DFT results

transition-state theory with Eckart tunneling on ωB97M-V//ωB97X-D3(BJ) run on gas-phase reaction Al(CH3CH(CH3)O)(CH3)2 + cyclo[NHSiH2NHSiH2] → Al(cyclo[NSiH2NHSiH2])(CH3)2 + CH3CH(CH3)OH, second reactant: a molecular model of a silazane ring of two Si; surface modeled: silicon nitride (remark: not checked against measurements; a structure keeps a stray imaginary mode; overstated, as the saddle lies below the reactants) finished: log10 rate constant (cm3 molecule-1 s-1, 100 °C, high-P limit) = -13.1, log10 rate constant (cm3 molecule-1 s-1, 200 °C, high-P limit) = -12.8, log10 rate constant (cm3 molecule-1 s-1, 300 °C, high-P limit) = -13.2, log10 rate constant (cm3 molecule-1 s-1, 400 °C, high-P limit) = -13.6
transition-state theory with Eckart tunneling on PW6B95-D3(BJ)//ωB97X-D3(BJ) run on formation of RhHCl2(PF3)2 from RhCl(PF3)2 and HCl by gas-phase oxidative addition (remark: the same calculation in ωB97M-V missed its lab check on rates; overstated, as the saddle lies below the reactants; may be far slower at low pressure) finished: log10 rate constant (cm3 molecule-1 s-1, 100 °C, high-P limit) = -12.2, log10 rate constant (cm3 molecule-1 s-1, 200 °C, high-P limit) = -12.4, log10 rate constant (cm3 molecule-1 s-1, 300 °C, high-P limit) = -12.5, log10 rate constant (cm3 molecule-1 s-1, 400 °C, high-P limit) = -12.5
transition-state theory with Eckart tunneling on CCSD(T)//ωB97X-D3(BJ) run on formation of RhH(CH3)Cl(CO)2 from RhCl(CO)2 and CH4 by gas-phase oxidative addition (remark: the same calculation in ωB97M-V missed its lab check on rates; may be far slower at low pressure; its basis overbinds saddles with such heavy atoms, so the barrier is probably too low) finished: log10 rate constant (cm3 molecule-1 s-1, 100 °C, high-P limit) = -21.3, log10 rate constant (cm3 molecule-1 s-1, 200 °C, high-P limit) = -19.5, log10 rate constant (cm3 molecule-1 s-1, 300 °C, high-P limit) = -18.3, log10 rate constant (cm3 molecule-1 s-1, 400 °C, high-P limit) = -17.4
transition-state theory with Eckart tunneling on ωB97M-V//ωB97X-D3(BJ) run on gas-phase addition of BCl3 to MoO2Cl2 to form MoO(BCl2O)Cl3 (remark: not checked against measurements; part of the path wasn't followed, so the barrier may be higher; may be far slower at low pressure) finished: log10 rate constant (cm3 molecule-1 s-1, 100 °C, high-P limit) = -16.9, log10 rate constant (cm3 molecule-1 s-1, 200 °C, high-P limit) = -16.6, log10 rate constant (cm3 molecule-1 s-1, 300 °C, high-P limit) = -16.3, log10 rate constant (cm3 molecule-1 s-1, 400 °C, high-P limit) = -16.1
transition-state theory with Eckart tunneling on r2SCAN-D4//ωB97X-D3(BJ) run on bimolecular gas-phase abstraction [Cu(dmap)2] + H → [Cu(CH3N(CH3)CHCH(CH3)O)(dmap)] + H2, dmap: 1-dimethylamino-2-propoxide (remark: not checked against measurements) finished: log10 rate constant (cm3 molecule-1 s-1, 100 °C, high-P limit) = -8.7, log10 rate constant (cm3 molecule-1 s-1, 200 °C, high-P limit) = -8.7, log10 rate constant (cm3 molecule-1 s-1, 300 °C, high-P limit) = -8.8, log10 rate constant (cm3 molecule-1 s-1, 400 °C, high-P limit) = -8.9
transition-state theory with Eckart tunneling on r2SCAN-D4//ωB97X-D3(BJ) run on gas-phase ligand-exchange reaction SiHCl3 + Al(C2H5)3 → SiCl3CH2CH3 + AlH(C2H5)2 (remark: not checked against measurements) finished: log10 rate constant (cm3 molecule-1 s-1, 100 °C, high-P limit) = -25.6, log10 rate constant (cm3 molecule-1 s-1, 200 °C, high-P limit) = -23.6, log10 rate constant (cm3 molecule-1 s-1, 300 °C, high-P limit) = -22.3, log10 rate constant (cm3 molecule-1 s-1, 400 °C, high-P limit) = -21.3
transition-state theory with Eckart tunneling on r2SCAN-D4//ωB97X-D3(BJ) run on gas-phase protolysis MoH2Cp2 + CH3OH → MoH(CH3O)Cp2 + H2 (remark: the same calculation in ωB97M-V missed its lab check on rates) finished: log10 rate constant (cm3 molecule-1 s-1, 100 °C, high-P limit) = -41.1, log10 rate constant (cm3 molecule-1 s-1, 200 °C, high-P limit) = -35.5, log10 rate constant (cm3 molecule-1 s-1, 300 °C, high-P limit) = -31.7, log10 rate constant (cm3 molecule-1 s-1, 400 °C, high-P limit) = -29.0
transition-state theory with Eckart tunneling on ωB97M-V//ωB97X-D3(BJ) run on gas-phase ligand-exchange reaction MoCl5 + BH3 → MoHCl4 + BH2Cl (remark: not checked against measurements; in ωB97M-V at 300 °C it's limited by collisions, so only an upper bound; overstated, as the saddle lies below the reactants) finished: log10 rate constant (cm3 molecule-1 s-1, 100 °C, high-P limit) = -9.2, log10 rate constant (cm3 molecule-1 s-1, 200 °C, high-P limit) = -9.2, log10 rate constant (cm3 molecule-1 s-1, 300 °C, high-P limit) = -9.2, log10 rate constant (cm3 molecule-1 s-1, 400 °C, high-P limit) = -9.3
transition-state theory with Eckart tunneling on PBE0-D3(BJ)//ωB97X-D3(BJ) run on reaction NbF5(g) + SiHCl3(g) → Nb(SiCl3)F4(g) + HF(g) (remark: not checked against measurements) finished: log10 rate constant (cm3 molecule-1 s-1, 100 °C, high-P limit) = -36.9, log10 rate constant (cm3 molecule-1 s-1, 200 °C, high-P limit) = -32.2, log10 rate constant (cm3 molecule-1 s-1, 300 °C, high-P limit) = -29.1, log10 rate constant (cm3 molecule-1 s-1, 400 °C, high-P limit) = -27.0
transition-state theory with Eckart tunneling on ωB97M-V//ωB97X-D3(BJ) run on gas-phase reaction of MoOCl4 with SiH3N(CH3)2 to give MoO(N(CH3)2)Cl3 and SiH3Cl (remark: not checked against measurements) finished: log10 rate constant (cm3 molecule-1 s-1, 100 °C, high-P limit) = -19.8, log10 rate constant (cm3 molecule-1 s-1, 200 °C, high-P limit) = -19.1, log10 rate constant (cm3 molecule-1 s-1, 300 °C, high-P limit) = -18.6, log10 rate constant (cm3 molecule-1 s-1, 400 °C, high-P limit) = -18.2
transition-state theory with Eckart tunneling on r2SCAN-D4//ωB97X-D3(BJ) run on gas-phase addition of SiH4 to WOF4 to form WH(SiH3O)F4 (remark: not checked against measurements; may be far slower at low pressure) finished: log10 rate constant (cm3 molecule-1 s-1, 100 °C, high-P limit) = -27.1, log10 rate constant (cm3 molecule-1 s-1, 200 °C, high-P limit) = -24.1, log10 rate constant (cm3 molecule-1 s-1, 300 °C, high-P limit) = -22.1, log10 rate constant (cm3 molecule-1 s-1, 400 °C, high-P limit) = -20.7
transition-state theory with Eckart tunneling on CCSD(T)//ωB97X-D3(BJ) run on the gas-phase protolysis SiH2Cl2 + H2O2 → SiH2ClOOH + HCl (remark: the same calculation in ωB97M-V missed its lab check on rates; part of the path wasn't followed, so the barrier may be higher) finished: log10 rate constant (cm3 molecule-1 s-1, 100 °C, high-P limit) = -24.8, log10 rate constant (cm3 molecule-1 s-1, 200 °C, high-P limit) = -22.5, log10 rate constant (cm3 molecule-1 s-1, 300 °C, high-P limit) = -21.0, log10 rate constant (cm3 molecule-1 s-1, 400 °C, high-P limit) = -19.9
transition-state theory with Eckart tunneling on PBE0-D3(BJ)//ωB97X-D3(BJ) run on gas-phase ligand-exchange reaction In(CH3)3 + BCl3 → In(CH3)2Cl + BCl2CH3 (remark: not checked against measurements) finished: log10 rate constant (cm3 molecule-1 s-1, 100 °C, high-P limit) = -17.9, log10 rate constant (cm3 molecule-1 s-1, 200 °C, high-P limit) = -17.3, log10 rate constant (cm3 molecule-1 s-1, 300 °C, high-P limit) = -16.9, log10 rate constant (cm3 molecule-1 s-1, 400 °C, high-P limit) = -16.5
transition-state theory with Eckart tunneling on CCSD(T)//ωB97X-D3(BJ) run on protonolysis reaction ZrCl4(g) + H2O2(g) → Zr(OOH)Cl3(g) + HCl(g) (remark: the same calculation in ωB97M-V missed its lab check on rates; its basis overbinds saddles with such heavy atoms, so the barrier is probably too low) finished: log10 rate constant (cm3 molecule-1 s-1, 100 °C, high-P limit) = -13.6, log10 rate constant (cm3 molecule-1 s-1, 200 °C, high-P limit) = -13.7, log10 rate constant (cm3 molecule-1 s-1, 300 °C, high-P limit) = -13.7, log10 rate constant (cm3 molecule-1 s-1, 400 °C, high-P limit) = -13.6
transition-state theory with Eckart tunneling on ωB97M-V//ωB97X-D3(BJ) run on gas-phase protolysis Ir(acac)(cod) + HCl → Ir(cod)Cl + Hacac, Hacac: acetylacetone (enol), acac: acetylacetonate, cod: 1,5-cyclooctadiene (remark: this method missed its lab check on rates) finished: log10 rate constant (cm3 molecule-1 s-1, 100 °C, high-P limit) = -18.4, log10 rate constant (cm3 molecule-1 s-1, 200 °C, high-P limit) = -17.3, log10 rate constant (cm3 molecule-1 s-1, 300 °C, high-P limit) = -16.5, log10 rate constant (cm3 molecule-1 s-1, 400 °C, high-P limit) = -16.0
transition-state theory with Eckart tunneling on ωB97M-V//ωB97X-D3(BJ) run on protonolysis reaction MoF6(g) + H2O2(g) → Mo(OOH)F5(g) + HF(g) (remark: this method missed its lab check on rates) finished: log10 rate constant (cm3 molecule-1 s-1, 100 °C, high-P limit) = -22.3, log10 rate constant (cm3 molecule-1 s-1, 200 °C, high-P limit) = -20.5, log10 rate constant (cm3 molecule-1 s-1, 300 °C, high-P limit) = -19.3, log10 rate constant (cm3 molecule-1 s-1, 400 °C, high-P limit) = -18.5
transition-state theory with Eckart tunneling on CCSD(T)//ωB97X-D3(BJ) run on gas-phase ligand-exchange reaction Ta(CH3)3Cl2 + AlH3 → TaH(CH3)2Cl2 + AlH2(CH3) (remark: not checked against measurements; one step's saddle wasn't found in DFT; overstated, as the saddle lies below the reactants; its basis overbinds saddles with such heavy atoms, so the barrier is probably too low) finished: log10 rate constant (cm3 molecule-1 s-1, 100 °C, high-P limit) = -9.4, log10 rate constant (cm3 molecule-1 s-1, 200 °C, high-P limit) = -9.5, log10 rate constant (cm3 molecule-1 s-1, 300 °C, high-P limit) = -9.9, log10 rate constant (cm3 molecule-1 s-1, 400 °C, high-P limit) = -10.2
transition-state theory with Eckart tunneling on PW6B95-D3(BJ)//ωB97X-D3(BJ) run on the gas-phase abstraction Ru(PhEt)(chd) + CH3 → Ru(cyclo[C(CHCH3)CHCHCHCHCH])(chd) + CH4, PhEt: ethylbenzene, chd: 1,3-cyclohexadiene (remark: not checked against measurements) finished: log10 rate constant (cm3 molecule-1 s-1, 100 °C, high-P limit) = -16.8, log10 rate constant (cm3 molecule-1 s-1, 200 °C, high-P limit) = -16.2, log10 rate constant (cm3 molecule-1 s-1, 300 °C, high-P limit) = -15.7, log10 rate constant (cm3 molecule-1 s-1, 400 °C, high-P limit) = -15.3
transition-state theory with Eckart tunneling on PBE0-D3(BJ)//ωB97X-D3(BJ) run on gas-phase silylation MoH2Cp2 + SiH4 → MoH(SiH3)Cp2 + H2 (remark: not checked against measurements) finished: log10 rate constant (cm3 molecule-1 s-1, 100 °C, high-P limit) = -38.7, log10 rate constant (cm3 molecule-1 s-1, 200 °C, high-P limit) = -33.5, log10 rate constant (cm3 molecule-1 s-1, 300 °C, high-P limit) = -30.0, log10 rate constant (cm3 molecule-1 s-1, 400 °C, high-P limit) = -27.6
transition-state theory with Eckart tunneling on r2SCAN-D4//ωB97X-D3(BJ) run on abstraction SiH2(CH3)2(g) + OH(g) → SiH2(CH2)(CH3)(g) + H2O(g) finished: log10 rate constant (cm3 molecule-1 s-1, 100 °C, high-P limit) = -9.6, log10 rate constant (cm3 molecule-1 s-1, 200 °C, high-P limit) = -10.0, log10 rate constant (cm3 molecule-1 s-1, 300 °C, high-P limit) = -10.3, log10 rate constant (cm3 molecule-1 s-1, 400 °C, high-P limit) = -10.5
transition-state theory with Eckart tunneling on PBE0-D3(BJ)//ωB97X-D3(BJ) run on gas-phase ligand exchange Rh(CH2CHCHCH2)Cp + AlH3 → RhH(CH2CHCHCH2) + AlH2Cp (remark: not checked against measurements; in ωB97M-V at 300 °C it's limited by the products' separation, so only an upper bound; one step's saddle wasn't found in DFT) finished: log10 rate constant (cm3 molecule-1 s-1, 100 °C, high-P limit) = -28.0, log10 rate constant (cm3 molecule-1 s-1, 200 °C, high-P limit) = -23.5, log10 rate constant (cm3 molecule-1 s-1, 300 °C, high-P limit) = -20.5, log10 rate constant (cm3 molecule-1 s-1, 400 °C, high-P limit) = -18.4
transition-state theory with Eckart tunneling on r2SCAN-D4//ωB97X-D3(BJ) run on gas-phase ligand exchange Cu(iPr-amd) + BH3 → CuH + BH2N(C(CH3)(NCH(CH3)2))(CH(CH3)2), iPr-amd: N,N'-diisopropylacetamidinate (remark: not checked against measurements; in ωB97M-V at 300 °C it's limited by collisions, so only an upper bound; overstated, as the saddle lies below the reactants; the pair may be trapped as a complex) finished: log10 rate constant (cm3 molecule-1 s-1, 100 °C, high-P limit) = -9.2, log10 rate constant (cm3 molecule-1 s-1, 200 °C, high-P limit) = -9.2, log10 rate constant (cm3 molecule-1 s-1, 300 °C, high-P limit) = -9.1, log10 rate constant (cm3 molecule-1 s-1, 400 °C, high-P limit) = -9.1
transition-state theory with Eckart tunneling on r2SCAN-D4//ωB97X-D3(BJ) run on gas-phase abstraction Ir(MeCp)(cod) + H → Ir(cyclo[CH2CH2CHCHCH2CHCHCH])(MeCp) + H2, cod: 1,5-cyclooctadiene (remark: not checked against measurements) finished: log10 rate constant (cm3 molecule-1 s-1, 100 °C, high-P limit) = -9.0, log10 rate constant (cm3 molecule-1 s-1, 200 °C, high-P limit) = -9.2, log10 rate constant (cm3 molecule-1 s-1, 300 °C, high-P limit) = -9.4, log10 rate constant (cm3 molecule-1 s-1, 400 °C, high-P limit) = -9.5
transition-state theory with Eckart tunneling on r2SCAN-D4//ωB97X-D3(BJ) run on gas-phase abstraction Ir(EtCp)(cod) + H → Ir(cyclo[C(CHCH3)CHCHCHCH])(cod) + H2, cod: 1,5-cyclooctadiene (remark: not checked against measurements) finished: log10 rate constant (cm3 molecule-1 s-1, 100 °C, high-P limit) = -9.2, log10 rate constant (cm3 molecule-1 s-1, 200 °C, high-P limit) = -9.5, log10 rate constant (cm3 molecule-1 s-1, 300 °C, high-P limit) = -9.6, log10 rate constant (cm3 molecule-1 s-1, 400 °C, high-P limit) = -9.7
transition-state theory with Eckart tunneling on r2SCAN-D4//ωB97X-D3(BJ) run on gas-phase ligand-exchange reaction SiHCl3 + Si2H6 → SiH2Cl2 + SiH3SiH2Cl (remark: not checked against measurements) finished: log10 rate constant (cm3 molecule-1 s-1, 100 °C, high-P limit) = -38.3, log10 rate constant (cm3 molecule-1 s-1, 200 °C, high-P limit) = -33.1, log10 rate constant (cm3 molecule-1 s-1, 300 °C, high-P limit) = -29.7, log10 rate constant (cm3 molecule-1 s-1, 400 °C, high-P limit) = -27.3
transition-state theory with Eckart tunneling on r2SCAN-D4//ωB97X-D3(BJ) run on the gas-phase ligand exchange Nb(CH3O)5 + SiH2Cl2 → Nb(CH3O)4Cl + SiH2ClOCH3 (remark: not checked against measurements; a lower saddle may exist; overstated, as the saddle lies below the reactants) finished: log10 rate constant (cm3 molecule-1 s-1, 100 °C, high-P limit) = -14.9, log10 rate constant (cm3 molecule-1 s-1, 200 °C, high-P limit) = -15.2, log10 rate constant (cm3 molecule-1 s-1, 300 °C, high-P limit) = -15.3, log10 rate constant (cm3 molecule-1 s-1, 400 °C, high-P limit) = -15.4
transition-state theory with Eckart tunneling on CCSD(T)//ωB97X-D3(BJ) run on abstraction SiHCl3(g) + CF3(g) → SiCl3(g) + CHF3(g) (remark: this method's rates of abstraction were about tenfold off measurements) finished: log10 rate constant (cm3 molecule-1 s-1, 100 °C, high-P limit) = -17.2, log10 rate constant (cm3 molecule-1 s-1, 200 °C, high-P limit) = -16.4, log10 rate constant (cm3 molecule-1 s-1, 300 °C, high-P limit) = -15.9, log10 rate constant (cm3 molecule-1 s-1, 400 °C, high-P limit) = -15.5
transition-state theory with Eckart tunneling on r2SCAN-D4//ωB97X-D3(BJ) run on gas-phase ligand exchange Cu(dmap)2 + SiH2Cl2 → Cu(dmap)Cl + SiH2ClOCH(CH2N(CH3)2)(CH3), dmap: 1-dimethylamino-2-propoxide (remark: not checked against measurements; overstated, as the saddle lies below the reactants) finished: log10 rate constant (cm3 molecule-1 s-1, 100 °C, high-P limit) = -10.8, log10 rate constant (cm3 molecule-1 s-1, 200 °C, high-P limit) = -11.9, log10 rate constant (cm3 molecule-1 s-1, 300 °C, high-P limit) = -12.7, log10 rate constant (cm3 molecule-1 s-1, 400 °C, high-P limit) = -13.1
transition-state theory with Eckart tunneling on r2SCAN-D4//ωB97X-D3(BJ) run on gas-phase ligand-exchange reaction RhCl(CO)2 + BH3 → RhH(CO)2 + BH2Cl (remark: not checked against measurements; in ωB97M-V at 300 °C it's limited by collisions, so only an upper bound; overstated, as the saddle lies below the reactants; the pair may be trapped as a complex) finished: log10 rate constant (cm3 molecule-1 s-1, 100 °C, high-P limit) = -9.2, log10 rate constant (cm3 molecule-1 s-1, 200 °C, high-P limit) = -9.2, log10 rate constant (cm3 molecule-1 s-1, 300 °C, high-P limit) = -9.1, log10 rate constant (cm3 molecule-1 s-1, 400 °C, high-P limit) = -9.1
transition-state theory with Eckart tunneling on ωB97M-V//ωB97X-D3(BJ) run on gas-phase reaction Si(CH3)2(N(CH3)2)2 + SiH(OSiH3)3 → SiH(CH3)2(N(CH3)2) + Si(OSiH3)3(N(CH3)2), second reactant: a molecular model of a hydride; surface modeled: silica (remark: not checked against measurements) finished: log10 rate constant (cm3 molecule-1 s-1, 100 °C, high-P limit) = -31.5, log10 rate constant (cm3 molecule-1 s-1, 200 °C, high-P limit) = -28.5, log10 rate constant (cm3 molecule-1 s-1, 300 °C, high-P limit) = -26.5, log10 rate constant (cm3 molecule-1 s-1, 400 °C, high-P limit) = -25.1
transition-state theory with Eckart tunneling on PW6B95-D3(BJ)//ωB97X-D3(BJ) run on formation of Co(NH2)2(CO)3 from Co(CO)3 and N2H4 by gas-phase oxidative addition (remark: the same calculation in ωB97M-V missed its lab check on rates; may be far slower at low pressure) finished: log10 rate constant (cm3 molecule-1 s-1, 100 °C, high-P limit) = -25.9, log10 rate constant (cm3 molecule-1 s-1, 200 °C, high-P limit) = -24.1, log10 rate constant (cm3 molecule-1 s-1, 300 °C, high-P limit) = -22.5, log10 rate constant (cm3 molecule-1 s-1, 400 °C, high-P limit) = -21.3
transition-state theory with Eckart tunneling on r2SCAN-D4//ωB97X-D3(BJ) run on gas-phase protolysis MnCp2 + N2H4 → Mn(NH2NH)Cp + CpH (remark: the same calculation in ωB97M-V missed its lab check on rates; a ground state's spin is unsure) finished: log10 rate constant (cm3 molecule-1 s-1, 100 °C, high-P limit) = -20.7, log10 rate constant (cm3 molecule-1 s-1, 200 °C, high-P limit) = -19.3, log10 rate constant (cm3 molecule-1 s-1, 300 °C, high-P limit) = -18.3, log10 rate constant (cm3 molecule-1 s-1, 400 °C, high-P limit) = -17.6